Simulation summary

Within PBEsol, KCdYF6 (P312) (remark: doubtful) is found to have a m_h* (harmonic average over directions) of 8.474 m_0.